DFT results

According to r²SCAN+rVV10, palladium silicide (11-21) covered by ZrW2(111) has a work of separation W_sep of 4.42 J m-2, a shortest film–substrate distance of 2.45 Å and a contact potential difference (CPD) of -0.162 eV.
At the r²SCAN+rVV10 level, Fm-3m Ir(111) on R-3m BaTiF6(11-20) shows a shortest film–substrate distance of 2.31 Å and an interfacial dipole shift of 0.660 eV.
According to r²SCAN+rVV10 with HSE06 band edges, niobium pentoxide (100) grown on bismuth niobate (010) has a valence band discontinuity ΔE_v (positive if higher in Nb2O5) of -0.583 eV and a conduction band discontinuity ΔE_c (positive if higher in Nb2O5) of -0.617 eV.
According to r²SCAN+rVV10, Im-3m V(110) on Fm-3m Ca(100), fit 2 has a work of separation W_sep of 2.02 J m-2, a shortest film–substrate distance of 2.91 Å and a contact potential difference (CPD) of 2.02 eV.
At the r²SCAN+rVV10 with HSE06 band edges level, SrGeTeO6(0001) grown on calcium hexafluoroplatinate (01-12) shows a valence band discontinuity ΔE_v (positive if higher in SrGeTeO6) of 2.76 eV and a conduction band discontinuity ΔE_c (positive if higher in SrGeTeO6) of 3.36 eV.
At the r²SCAN+rVV10 level, Mo3Al2C(100) covered by hexagonal niobium nitride (10-12) shows a shortest film–substrate distance of 1.94 Å.
According to HSE06 + SOC, a Ge0.84375Si0.15625/Ge0.71875Si0.28125 heterostructure, coherently strained to (001)-oriented Si has a conduction band discontinuity ΔE_c (positive if higher in Ge0.71875Si0.28125) of -0.0548 eV, a valence band discontinuity ΔE_v (positive if higher in Ge0.84375Si0.15625) of 0.133 eV, a calculated energy gap of Ge0.84375Si0.15625 of 0.552 eV and a calculated energy gap of Ge0.71875Si0.28125 of 0.630 eV.
At the r²SCAN+rVV10 level, Pm-3m TbZn(100) on I4/mmm Mn3Ga(001) shows a work of separation W_sep of 2.90 J m-2, a shortest film–substrate distance of 2.47 Å and a contact potential difference (CPD) of -0.0573 eV.
According to r²SCAN+rVV10 with HSE06 band edges, tantalum(110) on yttrium fluoride (111) (remark: this method failed a lab check: a barrier's change between two metals on one substrate) has a Schottky barrier Φ_n of 3.37 eV and a Schottky barrier Φ_p of 6.95 eV.
According to r²SCAN+rVV10, Sr3P2O8(0001) covered by hexagonal boron nitride (0001) has a work of separation W_sep of 0.383 J m-2, a shortest film–substrate distance of 2.96 Å and an interfacial dipole shift of 0.146 eV.
According to HSE06 + SOC, a Ga0.9375Al0.0625N/Al0.75In0.25N heterostructure, coherently strained to (0001)-oriented GaN (remark: this method failed a lab check: barrier for holes) has a valence band discontinuity ΔE_v (positive if higher in Ga0.9375Al0.0625N) of 0.189 eV.
According to r²SCAN+rVV10 with HSE06 band edges, Pd20Te7(10-11) on Cu2MgSiS4(110), coincidence cell 2 (remark: this method failed a lab check: a barrier's change between two metals on one substrate) has a Schottky barrier Φ_n of 2.05 eV and a Schottky barrier Φ_p of 1.06 eV.